BSE on r2SCAN run on tetragonal Al2CuAgS4 [I-42m, #121] finished: linear dichroism of the S K edge = 0.07 Mb, depth of the S K edge's first peak under the conduction band by the Bethe-Salpeter equation = -0.9 eV
BSE on r2SCAN run on Sm3CuSiS7 [P63] finished: linear dichroism of the S K edge = 0.04 Mb, depth of the S K edge's first peak under the conduction band by the Bethe-Salpeter equation = -2.0 eV